{"formula": "an isolated pair of neutral Br and Rh atoms", "case": "lowest electronic state found, positive if the Rh end is positive", "xc": "scalar-relativistic r2SCAN", "remark": "the basis may hold a barely bound electron too tightly", "permanent dipole moment (PDM) at R = 0.35 Å [D]": -1.94, "permanent dipole moment (PDM) at R = 0.4 Å [D]": 0.08}
{"formula": "isolated He⁰–Ni⁰ atom pair", "case": "lowest electronic state found, positive if the Ni end is positive", "xc": "scalar-relativistic r2SCAN", "permanent dipole moment (PDM) at R = 0.25 Å [D]": 1.38, "permanent dipole moment (PDM) at R = 0.3 Å [D]": 1.54, "permanent dipole moment (PDM) at R = 0.35 Å [D]": 1.71, "permanent dipole moment (PDM) at R = 0.4 Å [D]": 1.87, "permanent dipole moment (PDM) at R = 0.45 Å [D]": 2.00, "permanent dipole moment (PDM) at R = 0.5 Å [D]": 2.08}